gaseous AlF3(OMe2), name: (dimethyl ether)trifluoroaluminium
functional: binary-encounter-Bethe (BEB) theory on Hartree-Fock orbitals with an ωB97M-V threshold
remark: not checked against measurements
total electron ionization (EI) cross-section maximum: 11.1 Å²
electron energy at the peak of the ionisation cross section: 102 eV

6-atom Au cluster on bare W-terminated WC(0001), minimum-energy surface-parallel geometry
functional: r2SCAN+rVV10
minimum Au-Au interatomic distance in the cluster: 2.84 Å
shortest distance to a surface W atom: 2.65 Å
net atomic charge summed over the cluster, Bader method: -2.94 e
cluster net spin magnetic moment from Hirshfeld analysis: 0.0 Bohr magnetons
adhesion energy relative to the free cluster frozen in its supported geometry (positive = bound): 14.30 eV

CuAuSn (I4/mmm), r2SCAN structure
functional: HSE06 + Boltzmann transport with a constant mean free path
remark: the same calculation in r2SCAN missed its lab check
apparent carrier concentration from the magnitude of the mean Hall coefficient at 295 K: 12.1 ×10²² cm⁻³
μ_Hall/ℓ (T = 295 K, MFP ℓ in nm): 0.481 cm2/V·s

bare Mo(110) substrate, ordered monolayer of the carboxylic acid C13H23F3O2 (R-COOH → RCOO* + ½ H2, R = 12,12,12-trifluorododecyl), 3.58 molecules/nm², 1 per cell
functional: optB88-vdW on rev-vdW-DF2 geometries
remark: not checked against measurements; a carboxylate has bent over, and binds through its carbon too
reaction energy per molecule relative to the uncoated surface and gas-phase molecules (negative = favorable): -3.84 eV

rutile-structured TiO2 with 2 aluminum substituted for titanium and 1 missing oxygen atom per 8 formula units, lowest-energy configuration found, (101) film strained 50% of the way to the SnO2 lattice, space group P1, ideal rutile axes
functional: PBEsol on r2SCAN+rVV10 geometries
remark: not checked against measurements
average BEC of O along a: -2.42 e
bb component of the Born effective charge tensor averaged over O sites: -2.44 e
mean Born effective charge Z*_cc of O: -3.01 e

Cl-terminated Si(111) (one Cl per top Si atom) with 7.8 Cl per nm² replaced by F, simulation cell with a 1.15 nm² cross-section parallel to the surface
functional: HSE06//r2SCAN+rVV10
remark: r2SCAN+rVV10 missed its lab check on level shifts
VBM of the upper half of the slab vs. vacuum: -7.07 eV
LUMO level of the upper half of the slab relative to vacuum: -5.47 eV

cubic zirconium(III) nitride, He interstitial migration, path: the lowest for long-range travel
functional: PBEsol
remark: not checked against measurements
migration barrier at a hydrostatic volumetric strain of -1.5%: 1.112 eV
migration barrier at a hydrostatic volumetric strain of +1.5%: 0.988 eV
activation energy for migration in the most favorable orientation, (001) biaxial strain of -2%: 0.962 eV
activation energy for migration in the most favorable orientation, (001) biaxial strain of +2%: 0.673 eV
lowest migration barrier over all orientations with uniaxial stress along [100] giving -1% strain: 0.961 eV
lowest migration barrier over all orientations with uniaxial stress along [100] giving +1% strain: 0.950 eV

one In atom on a free-standing octahedral (1T) HfSe2 monolayer missing one Se atom from its upper face, saddle-point geometry for through-sheet diffusion
functional: r2SCAN+rVV10
out-of-plane position relative to the sheet center plane: -0.79 Å
Bader effective charge of In, positive for electron loss: 0.23 e
minimum In–Se distance: 2.52 Å
minimum In–Hf distance: 2.72 Å
energy cost of deforming the sheet: 2.96 eV

defect complex of an oxygen vacancy and an added sulfur atom near the a-Al2O3/a-InGaZn4O7 heterointerface, within non-crystalline Al2O3, 0.1 Å from interface no. 1
functional: HSE06
remark: one site in one model; a metastable level; the defect moves or rebonds away from this site; its depth differs with its charge; this method missed its lab check
(+4/+3) charge transition level above the VBM of amorphous InGaZn4O7: 1.45 eV

clean (100) surface of TiN, reaction RuCp2 → Ru(C5H5)* + C5H5* (dissociative adsorption), cell cross-section 1.16 nm² parallel to the surface
functional: r2SCAN+rVV10
remark: not checked against measurements; its electronic state is in doubt
adsorption energy before reaction, E(adsorbed) − E(separated): -0.77 eV

deposition of Al3Ta(s) from Ta(CH3)3Cl2(g) and 3 Al(CH3)3(g), releasing 5 C2H6(g) and 2 CH3Cl(g)
functional: RPBE//rev-vdW-DF2
remark: this method missed its lab check, putting depositions too far uphill
ΔE_elec of reaction: -2.62 eV
ΔG_rxn (200 °C, each gas at 1 bar): -2.70 eV
ΔG_rxn (300 °C, each gas at 1 bar): -2.80 eV
ΔG_rxn (400 °C, each gas at 1 bar): -2.87 eV

Ru2B3 (P63/mmc)
functional: rev-vdW-DF2
remark: not checked against measurements
harmonic formation free energy at 200 °C: -0.331 eV atom⁻¹
harmonic formation free energy at 300 °C: -0.330 eV atom⁻¹
harmonic formation free energy at 400 °C: -0.330 eV atom⁻¹

ZrCuSi (Pnma), r²SCAN geometry, b < a < c setting
functional: HSE06 + Boltzmann transport with a constant mean free path
remark: the same calculation in r2SCAN missed its lab check
apparent carrier concentration from the magnitude of the mean Hall coefficient at 295 K: 2.12 ×10²² cm⁻³
μ_Hall/ℓ (T = 295 K, MFP ℓ in nm): 1.48 cm2/V·s

the reaction SiCl3OH* → SiCl3* + OH* on Si-terminated Mo5Si3(110)
functional: RPBE//rev-vdW-DF2
remark: not checked against measurements
ΔE_rxn (species adsorbed separately): -0.16 eV

amorphous In-Ga-Zn oxide (In:Ga:Zn = 3:1:1), O atom (bonded to 2 In and 1 Ga; 3.94 Å from the defect) at interstitial H (charge +1; as a hydroxyl; nearest metals In at 2.6 Å, Zn at 2.7 Å, In at 2.7 Å, Ga at 2.7 Å and In at 2.8 Å)
functional: r²SCAN
remark: not checked against measurements; a learned potential made the glass; without the cell's charged background, about 0.2 eV higher per unit of positive charge; with the core hole its sign may differ
initial-state contribution to the O 1s binding energy shift from the average over O atoms in the defect-free film: 0.08 eV
ΔE_B(O 1s, initial state) with respect to the same site in the defect-free cell: 0.04 eV

otherwise H-covered Ge(001)-2×1, reaction BH3(g) → BH2* + H* (dissociative adsorption) at the two atoms of one dimer (bare Ge and bare Ge), 2.56 nm² cell
functional: r2SCAN+rVV10
remark: other bonds change too
ZPE(product) − ZPE(separated reactants): 0.06 eV